* Sc18C2O6N9H [Pmmm]: r2SCAN intermediate principal plasma energy normalized to the largest 0.98, flat-surface absorptance averaged over the solar spectrum 56 %, visible light transmittance of a film 200 nm thick 2 %, localised surface plasmon Q factor (−ε1/ε2) for 555 nm light 0.00, power reflection coefficient at 555 nm 17 %, reflectance difference between polarizations at 555 nm 7 points
* CaGe2 [P-3m1, no. 164]: G₀W₀@r²SCAN τe at 2 eV (G₀W₀) 12.5 fs, hot-electron inelastic mean free path at 2 eV calculated with G0W0 6.5 nm, hot-electron inelastic mean free path at 5 eV calculated with G0W0 1.1 nm, G0W0 hole lifetime at 2 eV 12.7 fs, inelastic mean free path (IMFP) of 2 eV holes from G₀W₀ 7.7 nm
* Sb2Te [P-3m1, no. 164]: r²SCAN+rVV10 ⟨ε2^inter⟩ (λ = 800–2500 nm) 17.9, mean absorption cross section per unit volume of a small sphere in water at wavelengths from 700 to 1350 nm 2.7 μm² per μm³, mean absorption cross section per unit volume of a small sphere in water at wavelengths from 400 to 700 nm 8.1 μm² per μm³
* Ti3Cu3O [Fd-3m]: r²SCAN, harmonic max. phonon freq. (r2SCAN) 509 cm^-1, lowest r2SCAN phonon frequency at zone-boundary points q = G/2 (negative if imaginary) 79 cm^-1, high-to-low edge ratio of the lowest-lying vibrational band gap at the r2SCAN level (1 if no gap opens) 1.44, volumetric heat capacity at 298 K in the harmonic approximation (r2SCAN) 2.96 MJ/(m³·K)